Calculated properties

F-43m InAs containing 5.6×10²⁰ cm⁻³ of Te_As defects (3.12% of As sites), ordered doping with neutral centers, lattice parameters constrained to undoped r2SCAN+rVV10 values, excluding spin-orbit coupling
functional: HSE06 on r2SCAN geometries
remark: this method missed its lab check
theoretical change in E_g with doping (host-like valence edge to host-like conduction edge): 0.008 eV

As-doped Si3Ge (P-4m2, 1.5×10²¹ cm⁻³, 4.17% of Si sites substituted), ordered alloy, periodic array of neutral dopants, site beside 2 Si and 2 Ge, at the undoped r2SCAN lattice, site symmetry mm2, no spin-orbit coupling
functional: HSE06 on r2SCAN geometries
remark: this method missed its lab check; another form is close in energy, and other methods may prefer it
theoretical change in E_g with doping (host-like valence edge to host-like conduction edge): -0.013 eV

3C-SiC (F-43m) with Sn on 0.926% of the C sites (4.5×10²⁰ cm⁻³), periodic array of neutral dopants, at the undoped r2SCAN lattice, no spin-orbit coupling
functional: TASK on r2SCAN geometries
remark: the same calculation in HSE06 missed its lab check; other states lie between the host-like edges
theoretical change in E_g with doping (host-like valence edge to host-like conduction edge): 0.070 eV

SnO2 (P42/mnm) with a substitutional tantalum concentration of 1.1×10²¹ cm⁻³ (4.17% of the tin positions), periodic dopants in the neutral charge state, lattice vectors of the r2SCAN-relaxed undoped host, spin-orbit effects omitted
functional: HSE06 on r2SCAN geometries
remark: this method missed its lab check
theoretical change in E_g with doping (host-like valence edge to host-like conduction edge): 0.011 eV

F-43m SiGe containing 8.7×10²⁰ cm⁻³ of Ga_Ge defects (3.7% of Ge sites), non-SOC calculation, ordered alloy host at its undoped r2SCAN lattice constants, periodic neutral impurity array
functional: r2SCAN
remark: the same calculation in HSE06 missed its lab check
theoretical change in E_g with doping (host-like valence edge to host-like conduction edge): -0.064 eV

crystalline InGaZnO4 (R3m) containing 7.7×10²⁰ cm⁻³ of substitutional Ta on 6.25% of the Ga positions, ordered uncharged dopants in a crystal with separate gallium and zinc layers, r2SCAN-optimized lattice of the undoped material, spin-orbit effects ignored
functional: r2SCAN
remark: the same calculation in HSE06 missed its lab check
theoretical change in E_g with doping (host-like valence edge to host-like conduction edge): 0.018 eV

InAs (F-43m) with a substitutional tin concentration of 1.1×10²¹ cm⁻³ (6.25% of the indium sublattice), ordered doping with neutral centers, lattice parameters constrained to undoped r2SCAN+rVV10 values, excluding spin-orbit coupling
functional: r2SCAN
remark: the same calculation in HSE06 missed its lab check
theoretical change in E_g with doping (host-like valence edge to host-like conduction edge): -0.088 eV

F-43m SiGe containing 7.3×10²⁰ cm⁻³ of Bi_Ge defects (3.12% of Ge sites), non-SOC calculation, ordered alloy host at its undoped r2SCAN lattice constants, periodic neutral impurity array
functional: r2SCAN
remark: the same calculation in HSE06 missed its lab check
theoretical change in E_g with doping (host-like valence edge to host-like conduction edge): -0.050 eV

monoclinic β-Ga2O3 (C2/m) with 2.5% of the Ga atoms replaced by In (9.5×10²⁰ cm⁻³), neutral dopant in a periodic supercell, site coordinated by 6 O, undoped r2SCAN lattice parameters, without SOC
functional: TASK on r2SCAN geometries
remark: the same calculation in HSE06 missed its lab check
theoretical change in E_g with doping (host-like valence edge to host-like conduction edge): 0.014 eV

Si3Ge (space group P-4m2) in which Sb replaces 3.12% of the Ge atoms (3.8×10²⁰ cm⁻³), non-SOC calculation, ordered alloy host at its undoped r2SCAN lattice constants, periodic neutral impurity array
functional: LAK on r2SCAN geometries
remark: the same calculation in HSE06 missed its lab check
theoretical change in E_g with doping (host-like valence edge to host-like conduction edge): -0.050 eV

Si (Fd-3m) with Ga on 1.85% of the Si sites (9.2×10²⁰ cm⁻³), periodic array of neutral dopants, at the undoped r2SCAN lattice, no spin-orbit coupling
functional: HSE06 on r2SCAN geometries
remark: this method missed its lab check
theoretical change in E_g with doping (host-like valence edge to host-like conduction edge): -0.146 eV

4H-SiC (P63mc) doped with 7.6×10²⁰ cm⁻³ N (1.56% of the C sublattice), dopants: neutral and periodic, site: quasi-cubic, neighbors: 4 Si, lattice: undoped r2SCAN, site symmetry: 3m, SOC: off
functional: LAK on r2SCAN geometries
remark: the same calculation in HSE06 missed its lab check; another form is close in energy, and other methods may prefer it
theoretical change in E_g with doping (host-like valence edge to host-like conduction edge): -0.067 eV

GaAs (F-43m) with a substitutional germanium concentration of 1.4×10²¹ cm⁻³ (6.25% of the arsenic sublattice), periodic dopants in the neutral charge state, lattice vectors of the r2SCAN-relaxed undoped host, spin-orbit effects omitted
functional: LAK on r2SCAN geometries
remark: the same calculation in HSE06 missed its lab check
theoretical change in E_g with doping (host-like valence edge to host-like conduction edge): -0.080 eV

GaAs (F-43m) with a substitutional bismuth concentration of 1.4×10²¹ cm⁻³ (6.25% of the arsenic sublattice), periodic dopants in the neutral charge state, lattice vectors of the r2SCAN-relaxed undoped host, spin-orbit effects omitted
functional: r2SCAN
remark: the same calculation in HSE06 missed its lab check
theoretical change in E_g with doping (host-like valence edge to host-like conduction edge): -0.101 eV

F-43m InAs containing 5.6×10²⁰ cm⁻³ of S_As defects (3.12% of As sites), ordered doping with neutral centers, lattice parameters constrained to undoped r2SCAN+rVV10 values, excluding spin-orbit coupling
functional: r2SCAN
remark: the same calculation in HSE06 missed its lab check
theoretical change in E_g with doping (host-like valence edge to host-like conduction edge): -0.029 eV

F-43m SiGe containing 2.2×10²⁰ cm⁻³ of Sn_Si defects (0.926% of Si sites), non-SOC calculation, ordered alloy host at its undoped r2SCAN lattice constants, periodic neutral impurity array
functional: TASK on r2SCAN geometries
remark: the same calculation in HSE06 missed its lab check
theoretical change in E_g with doping (host-like valence edge to host-like conduction edge): -0.009 eV

Si3Ge (space group P-4m2) in which Bi replaces 2.08% of the Ge atoms (2.5×10²⁰ cm⁻³), non-SOC calculation, ordered alloy host at its undoped r2SCAN lattice constants, periodic neutral impurity array
functional: TASK on r2SCAN geometries
remark: the same calculation in HSE06 missed its lab check
theoretical change in E_g with doping (host-like valence edge to host-like conduction edge): -0.105 eV

F-43m GaAs containing 3.4×10²⁰ cm⁻³ of Zn_Ga defects (1.56% of Ga sites), periodic dopants in the neutral charge state, lattice vectors of the r2SCAN-relaxed undoped host, spin-orbit effects omitted
functional: LAK on r2SCAN geometries
remark: the same calculation in HSE06 missed its lab check
theoretical change in E_g with doping (host-like valence edge to host-like conduction edge): -0.025 eV

crystalline InGaZnO4 (R3m) containing 7.7×10²⁰ cm⁻³ of substitutional Al on 6.25% of the Ga positions, ordered uncharged dopants in a crystal with separate gallium and zinc layers, r2SCAN-optimized lattice of the undoped material, spin-orbit effects ignored
functional: TASK on r2SCAN geometries
remark: the same calculation in HSE06 missed its lab check
theoretical change in E_g with doping (host-like valence edge to host-like conduction edge): 0.034 eV

4H-SiC (P63mc) doped with 7.6×10²⁰ cm⁻³ As (1.56% of the C sublattice), neutral dopants periodically arranged on hexagonal sites (4 Si neighbors, symmetry 3m), undoped lattice constants from r2SCAN, SOC omitted
functional: TASK on r2SCAN geometries
remark: the same calculation in HSE06 missed its lab check; another form is close in energy, and other methods may prefer it
theoretical change in E_g with doping (host-like valence edge to host-like conduction edge): -0.131 eV

InGaZnO4 (R3m) with Ta on 6.25% of the In sites (7.7×10²⁰ cm⁻³), crystal with Ga and Zn in separate layers, periodic array of neutral dopants, at the undoped r2SCAN lattice, no spin-orbit coupling
functional: TASK on r2SCAN geometries
remark: the same calculation in HSE06 missed its lab check
theoretical change in E_g with doping (host-like valence edge to host-like conduction edge): -0.066 eV

GaAs (F-43m) with a substitutional boron concentration of 1.4×10²¹ cm⁻³ (6.25% of the gallium sublattice), periodic dopants in the neutral charge state, lattice vectors of the r2SCAN-relaxed undoped host, spin-orbit effects omitted
functional: TASK on r2SCAN geometries
remark: the same calculation in HSE06 missed its lab check
theoretical change in E_g with doping (host-like valence edge to host-like conduction edge): -0.195 eV

4H-SiC (P63mc) doped with 7.6×10²⁰ cm⁻³ Ge (1.56% of the Si sublattice), neutral dopants periodically arranged on hexagonal sites (4 C neighbors, symmetry 3m), undoped lattice constants from r2SCAN, SOC omitted
functional: LAK on r2SCAN geometries
remark: the same calculation in HSE06 missed its lab check; another form is close in energy, and other methods may prefer it
theoretical change in E_g with doping (host-like valence edge to host-like conduction edge): 0.006 eV

InAs (F-43m) with Cd on 1.56% of the In sites (2.8×10²⁰ cm⁻³), periodic array of neutral dopants, at the undoped r2SCAN+rVV10 lattice, no spin-orbit coupling
functional: LAK on r2SCAN geometries
remark: the same calculation in HSE06 missed its lab check
theoretical change in E_g with doping (host-like valence edge to host-like conduction edge): -0.016 eV